PBE0-D3(BJ) on r2SCAN+rVV10 geometries predicts that the reaction Ti-O + H2S → Ti-SH + H-O of one molecule with one Ti-O bond in glassy TiO2 (single typical site: bond length 1.96 Å, Ti under attack with 6 O neighbors, departing O with 3 Ti neighbors and angles to the bond of 99° and 102°) (remark: not checked against measurements; a learned potential made the glass; other bonds change too; the search is unsure in glasses with a metal) has a reactant complex energy with respect to the isolated molecule and the empty glass of 2.29 eV. PBE0-D3(BJ) on r2SCAN+rVV10 geometries predicts that the reaction Ge-S + H2S → Ge-SH + H-S of one molecule with one Ge-S bond in glassy GeS2 (for one representative 2.22 Å Ge–S bond, attacked Ge coordinated by 4 S, leaving S by 2 Ge, Ge–S–Ge angle 106°) (remark: not checked against measurements; a learned potential made the glass) has a reactant complex energy with respect to the isolated molecule and the empty glass of -0.53 eV. r2SCAN on r2SCAN+rVV10 geometries predicts that the reaction As-As + H2 → As-H + H-As of one molecule with one As-As bond in glassy As2Se3 (at one 2.51 Å bond picked for a low transition state and as typical, with the attacked As bonded to 1 Se and 2 As, and the leaving As to 2 Se and 1 As at angles of 89° and 107° to the bond) (remark: not checked against measurements; a learned potential made the glass) has a reactant complex energy with respect to the isolated molecule and the empty glass of 0.19 eV. r2SCAN+rVV10 predicts that the reaction Si-C + H2S → Si-SH + H-C of one molecule with one Si-C bond in amorphous silicon oxycarbide with 9% C and no H (modelled as Si42C10O64) (at one 2.05 Å bond picked for a low transition state, with the attacked Si bonded to 2 O and 2 C, and the leaving C to 4 Si at angles of 100°, 101° and 113° to the bond) (remark: not checked against measurements; the glass is a bond-switching model) has a reactant complex energy with respect to the isolated molecule and the empty glass of -0.46 eV.